We ran PBEsol+SOC on the thallium manganese tin telluride Tl2MnSnTe4 [I-42m] and found that its magnetization M is 0.00 μ_B/atom. We ran GGA-PBEsol on Sc2HfIn [P4/mmm] and found that its mean atomic volume is 22.0 A^3/atom. When the calcium scandium niobium oxide Ca2ScNbO6 [Fm-3m] is calculated with DD-r2SCANH, the calculated band gap E_g is 5.01 eV. When Ta2NbRu3Ni3Cu3 [P-1] is calculated with r²SCAN, the heat of formation is -0.21 eV per atom.